Simulation summary

HSE06 hybrid DFT predicts that Ti on Si's site in ZrSiO4 in I41/amd has a minimum Ti–O interatomic distance in charge state +2 of 1.76 angstrom, a Ti dopant offset from the lattice site at q = +2 of 1.03 angstrom, a minimum Ti–O interatomic distance in charge state 0 of 1.77 angstrom, a Ti dopant offset from the lattice site at q = 0 of 0.00 angstrom, a minimum Ti–O interatomic distance in charge state -1 of 1.85 angstrom and a Ti dopant offset from the lattice site at q = -1 of 0.00 angstrom.